DFT results

1. interstitial H near the interface of amorphous HfO2 on monolayer MoS2, 0.4 Å into the monolayer MoS2 from interface 2, bonded to 1 O at charge +1, bonded to 1 Hf at charge -1: HSE06+D3(BJ) (remark: one site in one model; shallow levels aren't counted) equilibrium defect charge for any Fermi-level position within the band gap of monolayer MoS2 1 e